Task: estimate the HSE12 result for NiAs-type AlAs (P63/mmc).
Answer: N(E) within ~0.4 eV of E_F 0.136 states/eV per atom

Task: estimate the LDA result for a neutral Rh-on-Al antisite (site 1 of 2) in Al2NiRh (P4/mmm) (24-atom simulation cell) (remark: doubtful: the average over energy may be far from the value at the Fermi level itself, and can even change the other way).
Answer: N(E) within ~0.4 eV of E_F 0.515 states/eV per atom

Q: What does r2SCAN+SOC give for A15 AlMo3?
A: The N(E) within ~0.4 eV of E_F is 0.427 states/eV per atom.

Task: estimate the HSE06 result for a Ta-on-Nb substitution (next to 6 Mo, 6 Nb and 2 W) in Mo5W2Nb5 (C2/m) (1/15 substitution).
Answer: N(E) within ~0.4 eV of E_F 0.495 states/eV per atom